DFT results

Compound  Space group  System  Theory  Remark  Result
ZnInGaO4  R3m  Al on Ga's site, ordered model, neutral, averaged over directions  HSE06 (partly with r²SCAN force constants) + T-matrix and Boltzmann transport  the same calculation in r2SCAN missed its lab check; the real, disordered material conducts heat much less well  critical defect density nc for a 10% loss of lattice thermal conductivity (LTC) at 300 K 4.6e+20 cm⁻³
gaseous C14H42Si7 (SMILES C[Si](C)(C)[Si]1([Si](C)(C)C)[Si](C)(C)[Si](C)(C)[Si](C)(C)[Si]1(C)C)  -  from the crystal with space group C2, 2 formula units per primitive cell  rev-vdW-DF2  -  dipole moment μ 0.24 D; ⟨Si–C⟩ 1.897 Å; mean Si-Si bond length 2.364 Å
HfO₂ etching in water (cluster Hf(OH)₃-OHf(OH)₃, Hf-O bond broken by 2 HF)  -  pathway with the new ligand coordinating to the metal first, 3 additional explicit waters, preformed etchant complex at 1 mol/L  ωB97M-V/SMD//B3LYP-D4  this method missed its lab check; the change with temperature is unreliable; the metal has fewer neighbors than in many solids, so may react far more easily than its film; the metal may hold too few waters; ωB97M-V's barriers on metals are below measured ones; forms with a further bridge, which can be much lower, were left out  free energy of activation ΔG_act (80 °C, max. rise from reactants or any prior minimum) 62.4 kJ mol⁻¹; lg(k/s⁻¹) per bond from Eyring theory at 80 °C and c(preassociated etchant) = 1 mol/L 3.6
monoclinic hafnium oxide  -  Hf-site Fe, charge 0, spin 2, about C1 symmetry, nucleus: Fe with 6 O at 1.82 to 2.26 Å, part of the defect and with the most spin  PBEsol on HSE06 geometries  the ground state is unsure  Voronoi atomic spin population ρ 3.294 electrons
gaseous RuOF4  -  name: tetrafluorooxoruthenium  ωB97M-V//ωB97X-D3(BJ)  -  spin multiplicity of the lowest electronic state 1
the gas-phase dissociative electron attachment e⁻ + POF → PO + F⁻  -  -  CCSD(T)//ωB97X-D3(BJ)  not checked against measurements  thermochemical onset at 0 K 2.24 eV
Ti6O  P-31c  r2SCAN structure  DFT (PBEsol)  -  areal ballistic conductance for transport normal to the (0001) plane 0.341 ×10¹⁵ S/m²; areal ballistic conductance for transport normal to the (101̄0) plane 0.278 ×10¹⁵ S/m²; areal ballistic conductance for transport normal to the (112̄0) plane 0.280 ×10¹⁵ S/m²; areal ballistic conductance for transport normal to the (101̄1) plane 0.288 ×10¹⁵ S/m²
an extra Ca atom in organosilicate glass (SiCOH) with one methyl group to three Si  -  Fermi level at mid-gap  r²SCAN+rVV10 on r²SCAN geometries  not checked against measurements; the glass is a bond-switching model  most stable charge state 2 e
scission of chemisorbed SiH₂ into adsorbed SiH and adsorbed H on CsCl-type RuSi(110) with Ru/Si termination  -  -  optB88-vdW//rev-vdW-DF2  the same calculation in rev-vdW-DF2 missed its lab check  ETS − EIS, with the adsorbed reactant as initial state 0.55 eV
diamond cubic Si  Fd-3m  Sb on Si's site next to interstitial Cl, net spin 1 μB at charge +1 and 0 μB at charge 0, in a metastable form at charge +1  DD-r²SCAN  it has rearranged away from the named sites; one charge is never the lowest (negative U); the pair isn't bound at some charges  generalised configuration coordinate offset ΔQ between the +1 and 0 charge states 3.69 amu^½ Å; largest atom displacement on changing charge state, +1/0 0.42 Å
trisilylamine adsorbed on dried amorphous SiO2, with strained, exposed Si and 1.4 free OH per nm²  -  coverage 0.69 per nm², reacted: split into Si2NH6 (on Si) and SiH3 (on O), 1 Si-N bond opened  RPBE-D3//r²SCAN+rVV10  the same calculation in r2SCAN+rVV10 missed its lab check; one small patch, and a learned potential made the glass; the surface is metastable, as it has a lower form; other products may be lower  reactive chemisorption energy, gas-phase reference (negative = exothermic) -2.21 eV
β-silicon nitride  P6₃/m, No. 176  complex formed by an interstitial O atom and an interstitial O atom, charge -2, C1 symmetry, atom: the defect's O with the longer distance to its nearest Si, with 3 Si as neighbours  r2SCAN meta-GGA  the defect has a further local mode, which wasn't calculated  largest eigenvalue of the on-site force-constant matrix (all other atoms held fixed) 51.0 eV/Å²; second-largest eigenvalue of the single-atom Hessian (all other atoms frozen) 19.6 eV/Å²; on-site force constant along the softest direction (all other atoms fixed) 14.2 eV/Å²
amorphous indium gallium zinc oxide with an atomic ratio of In:Ga:Zn = 1:2:1  -  Ga atom (neighbours O at 1.83, 1.85, 1.85 and 1.85 Å; nearest metal In at 2.99 Å; 2.72 Å from the defect) at interstitial H (charge 0; as H on metal; nearest metals Zn at 1.9 Å, Ga at 2.7 Å, Ga at 3.0 Å, Ga at 3.2 Å and Zn at 3.4 Å)  r2SCAN meta-GGA  a learned potential made the glass; the structure isn't a minimum in HSE06; this form is never the stable one in HSE06  local s spin magnetization inside the PAW sphere -0.001 electrons; l = 1 projected spin population in the atom's PAW augmentation sphere -0.002 electrons; local d spin magnetization in the PAW sphere 0.002 electrons
the first intermediate in the aqueous cleavage of the Si-H bond of Si(GeH3)2(OH)-H (a cluster model of SiGe) by F⁻  -  3 further explicit waters, etchant at 1 mol/L, associative path; at this point: adduct  B3LYP-D4/C-PCM  -  interatomic distance r(Si-H) for the bond to the departing group 1.492 Å; Si–F distance to the incoming group 1.799 Å; angle of the new bond relative to the bond to the leaving group 89 °
reaction RuO(hfac)* → Ru(hfac)* + O* on Ru(0001)  -  hfac: hexafluoroacetylacetonate  harmonic transition-state theory on rev-vdW-DF2  this method missed its lab check on barriers  log10 of the forward rate coefficient in s⁻¹ at 200 °C 7.8; log10 of the forward rate coefficient in s⁻¹ at 300 °C 8.7; log10 of the forward rate coefficient in s⁻¹ at 400 °C 9.3; log10 of the reverse rate constant in s⁻¹ at 300 °C, per site at unit coverages 6.9
pristine Au(111)  -  ordered monolayer of the thiol C12H10S (R-SH → RS* + ½ H2, R = biphenyl-4-yl), molecular coverage 3.92 nm⁻², 2 per periodic cell  BEEF-vdW on rev-vdW-DF2 geometries  not checked against measurements; without the metal adatoms that real thiolates bind; without the herringbone reconstruction  energy of reaction per attached molecule starting from the unfunctionalised substrate and the gas (negative if downhill) -0.44 eV